Calculated properties

LDA predicts that Sb3S4 in R-3m (remark: without LO-TO splitting) has a highest-frequency Γ mode without LO–TO splitting of 251 cm^-1. mBJ predicts that B3 magnesium selenide (under biaxial strain of -1.5% in the (001) plane) has a median ħω of optical transitions of 7.384 eV. rev-vdW-DF2 gives KHCl2 in I4/mcm a structural energy difference relative to the P21/m form of -35.18 meV/atom. PET-OMat-S (machine-learned potential) predicts that Y6P3As2Bi in C2/m has a lowest Γ-point phonon frequency excluding acoustic modes (imaginary reported as negative) of 65.22 cm^-1. PET-OMat-S+D3(BJ) (machine-learned potential) predicts that WSSe in P3m1 (under biaxial strain of -0.75% in the (0001) plane) has an energy difference ΔE with respect to the unstrained lattice of 1.754 meV/atom and a mean in-plane stress (negative in compression) of -1.954 GPa. r2SCAN predicts that CuAgHgSnTe4 in I-4 (under biaxial strain of +2.25% in the (001) plane) has a c of 12.79 Å, a ρ_calc of 6.324 g/cc, a nearest-neighbor distance averaged over all atoms of 2.684 Å, a minimum first-shell coordination distance d_min of Te of 2.590 Å, a longest Te bond length in the first coordination shell of 2.902 Å and a (001) out-of-plane strain of -1.921 %. PBEsol gives LiTlTiF6 in P312 (biaxially strained by +3% in the (0001) plane, cell otherwise fixed) a theoretical electronic band gap of 3.58 eV. SCAN0 gives ordered Rb0.5K0.5NbO3 in Amm2 a theoretical direct band gap of 5.249 eV. GLLB-SC predicts that Mg3Cd2BeSe6 in P3m1 has a theoretical direct band gap of 2.587 eV. PBEsol predicts that CoAu5 in P4/mmm has a ΔEf of 0.09 eV/atom. r2SCAN-L gives sodium hexafluorohafnate in Immm a directionally averaged hole effective mass (harmonic mean) of 3.776 m_0. BEEF-vdW predicts that Ti2FeIr2CuGa2 in P-4m2 (under biaxial strain of -1.5% in the (001) plane) has a magnetization M of 0.14 Bohr magnetons per atom. LDA gives Na2CdGeO4 in I-4 (remark: doubtful: it includes the strain energy of another functional's geometry) a ΔEf of -1.81 eV/atom. r2SCAN predicts that Na5NpO6 in C2/m (under biaxial strain of +1.5% in the (100) plane) has a longest O bond length in the first coordination shell of 2.049 Å and a (100) out-of-plane strain of -0.739 %. HSE06+D3(BJ) predicts that C7H5Br2NO2 in P-1 (at 2 GPa) has a theoretical direct band gap of 3.766 eV and a directionally averaged hole effective mass (harmonic mean) of 2.291 m_0. optB88-vdW predicts that NbWMoCo5 in Amm2 (remark: doubtful: it includes the strain energy of another functional's geometry) has a ΔEf of -0.01 eV/atom. PBEsol+DMFT predicts that Ag4Au5Mn in P2/m (remark: not the ground state) has a largest local d moment surviving at long times in the paramagnet of 3.872 Bohr magnetons and a maximum equal-time d-shell moment of 3.951 Bohr magnetons. LDA gives Sc4Ru3Pd in I41/amd (remark: doubtful: it includes the strain energy of another functional's geometry) a ΔE relative to the P4/mmm configuration of 0.541 meV/atom. Stillinger-Weber (force field) gives ordered Cd0.25Hg0.25Zn0.5Te in Pm (Pm atomic arrangement with 46% mixed pairs) a V/N of 31.0 Å³/atom. GAM gives VFe3PtNi in Pmm2 (at 2.5 GPa) (remark: doubtful) an average DOS within approximately ±0.2 eV of the Fermi level of 0.956 states/eV per atom, an electron spin polarization in an energy window around EF of -43.58 % and a maximum atom-resolved spin moment of 2.891 Bohr magnetons. r2SCAN predicts that Cd4MnPd5 in P4/mmm (spins antiparallel between neighbouring (100) planes) (remark: doubtful: it includes the strain energy of another functional's geometry) has an energy relative to the FM-initialized state of 12.39 meV per Mn atom. PBEsol gives K5AgO2Se in P4/mmm (+2% uniaxial deformation along [001]) a theoretical direct band gap of 1.628 eV. r2SCAN gives Sn3P4 in P-43m (under biaxial strain of +0.8% in the (111) plane) (remark: doubtful) an effective mass of electrons of 0.36 m_0. MACE-MPA-0 (machine-learned potential) predicts that Ba2PtAl in R3m (remark: without LO-TO splitting) has a highest-frequency Γ mode without LO–TO splitting of 240 cm^-1. HSE06+D3(BJ) gives ordered Hf0.25Zr0.75S0.25Te1.75 in P3m1 a theoretical electronic band gap of 0.00 eV. PET-OMat-S (machine-learned potential) predicts that Ni2CuSn in P4/mmm has a C44 of 75.10 GPa, an isotropic Poisson ratio (VRH) of 0.328, a vL (polycrystal) of 4.885 km/s, a transverse acoustic velocity vT in polycrystalline form of 2.469 km/s and an elastic-constant Debye temperature TD of 347.6 K. r2SCAN+D3(BJ) predicts that NbReSe4 in Pm has a ΔEf of -0.78 eV/atom. PBEsol predicts that Ba2Cu2Cd2Te5 in P1 (at 1 GPa) has a V/N of 29.4 Å³/atom. HSE06 gives Hf5Pt4Au in P4/mmm a V/N of 18.6 Å³/atom. HSE06 gives BaHgPb in P63/mmc a theoretical electronic band gap of 0.00 eV. HSE06+D3(BJ) predicts that VPt3Se4Te4 in P3m1 (spins antiparallel between neighbouring (10-10) planes) has a theoretical electronic band gap of 0.00 eV. r2SCAN predicts that VMnAl2 in P4/mmm (remark: doubtful; without LO-TO splitting) has a highest-frequency Γ mode without LO–TO splitting of 331 cm^-1.